bare W(110), trimethoxy(propyl)silane adsorbed, 1.13 nm² cell | transition-state theory on r²SCAN+rVV10 (remark: the adsorbed molecule has a nearly broken bond) | Arrhenius E_a for molecular desorption at 250 °C 2.37 eV | log10 of the pre-exponential for desorption of the adsorbed molecule without reaction, in s⁻¹, at 250 °C 21.8 | log10 of the rate constant for non-dissociative desorption in s⁻¹ at 150 °C -6.4 | log10 of the rate constant for non-dissociative desorption in s⁻¹ at 250 °C -1.0 | log10 of the rate constant for non-dissociative desorption in s⁻¹ at 350 °C 2.6 | log10 of the rate constant for non-dissociative desorption in s⁻¹ at 450 °C 5.2
amorphous Si3N4 with 4.3 NH2 and 4.3 NH per nm², bis(cyclopentadienyl)dimethylhafnium adsorbed on a full inhibitor layer of acetylacetone (enol) (bound by Hacac + NH2* → C5H7O2* + NH3; 3.4 per nm²), less one molecule per cell,, 1.16 nm² cell | transition-state theory on rev-vdW-DF2//r²SCAN+rVV10 (remark: not checked against measurements; one patch of a glass that a learned potential made; the slab has a lower form; with estimated vibrations) | Arrhenius E_a for molecular desorption at 250 °C 0.59 eV | log10 of the rate constant for non-dissociative desorption in s⁻¹ at 150 °C 10.8 | log10 of the rate constant for non-dissociative desorption in s⁻¹ at 250 °C 12.1 | log10 of the rate constant for non-dissociative desorption in s⁻¹ at 350 °C 13.0
amorphous SiO2 with 4.1 OH/nm², TiI4 adsorbed, 1.45 nm² cell | transition-state theory on ωB97M-V//r²SCAN+rVV10 (remark: not checked against measurements; one patch of a glass that a learned potential made; the slab has a lower form) | Arrhenius E_a for molecular desorption at 250 °C 0.82 eV | log10 of the rate constant for non-dissociative desorption in s⁻¹ at 150 °C 8.5 | log10 of the rate constant for non-dissociative desorption in s⁻¹ at 250 °C 10.4 | log10 of the rate constant for non-dissociative desorption in s⁻¹ at 350 °C 11.7 | log10 of the rate constant for non-dissociative desorption in s⁻¹ at 450 °C 12.5
amorphous Al2O3 with 7.2 OH/nm², dicarbonyl(methylcyclopentadienyl)(nitrosyl)molybdenum adsorbed on a full inhibitor layer of aniline (bound by aniline + OH* → C6H6N* + H2O; 4.5 per nm²), less one molecule per cell,, 1.11 nm² cell | transition-state theory on r²SCAN+rVV10 (remark: not checked against measurements; one patch of a glass that a learned potential made; the slab has a lower form; with estimated vibrations) | Arrhenius E_a for molecular desorption at 250 °C 0.53 eV | log10 of the pre-exponential for desorption of the adsorbed molecule without reaction, in s⁻¹, at 250 °C 17.9 | log10 of the rate constant for non-dissociative desorption in s⁻¹ at 150 °C 11.6 | log10 of the rate constant for non-dissociative desorption in s⁻¹ at 250 °C 12.8